Calculated properties

Crystal; Symmetry; Case; Theory; Remark; Result
ScNb2B4; Immm; -; optB88-vdW; -; density of states within about 0.2 eV of the Fermi level 0.236 states/eV per atom
ScNi2Si; P6_3/mmc, No. 194; -; AM05; -; density of states within about 0.2 eV of the Fermi level 0.515 states/eV per atom
Cu2ZnPbS4; I-4, No. 82; -; r2SCAN; -; density of states within about 0.2 eV of the Fermi level 0.239 states/eV per atom
HfCu3S4; I-42m, No. 121; -; PBEsol; -; "density of states within about 0.2 eV of the Fermi level 1.032 states/eV per atom; shear modulus (Hill average) 5.64 GPa; Young's modulus (Hill average) 16.57 GPa; elastic constant C11 90.59 GPa; elastic constant C12 85.61 GPa; elastic constant C13 83.94 GPa"
Ni3In; P6_3/mmc, No. 194; [1-100] axis strained by -2.4%, remaining dimensions unchanged; HISS; -; "density of states within about 0.2 eV of the Fermi level 0.263 states/eV per atom; spin polarisation near the Fermi level -11.39 %; largest spin moment on one atom 0.947 μB"
TiMoPd; P4/nmm, No. 129; -; rMS-RPBEl; -; density of states within about 0.2 eV of the Fermi level 0.662 states/eV per atom
ScRh3B2; P6/mmm, No. 191; -; MS2; -; density of states within about 0.2 eV of the Fermi level 0.419 states/eV per atom
RbAgInF6; C2, No. 5; -; PBEsol+D3(BJ); doubtful: the average over energy may be far from the value at the Fermi level itself, and can even change the other way; density of states within about 0.2 eV of the Fermi level 0.627 states/eV per atom